DFT results

(101)-oriented alpha-cristobalite SiO2 with 4.9 Q3 Si-OH surface sites per nm², band of the Si-O stretch of OH bonded to Mo and Si (mixed with the motion of the slab's own bonds; one mode per cell) at the reacting site after the step Mo(CO)6 → Mo(CO)5* + CO, cell covering 1.6 square nanometres by DFT (PBEsol) (remark: such values missed their lab check in r2SCAN+rVV10; the product may have lower forms) → harmonic vibrational wavenumber ν̃ 867 cm⁻¹
clean Si(111)-2×2 with adatoms, band of the umbrella of BH3 bonded to Si (one mode per cell) at the reacting site after the step B2H6(g) → BH3* + BH3(g) (at an adatom and the nearest rest atom (bare Si and bare Si)), 1.5 nm² cell by DFT (PBEsol) (remark: the product may have lower forms) → harmonic vibrational wavenumber ν̃ 903 cm⁻¹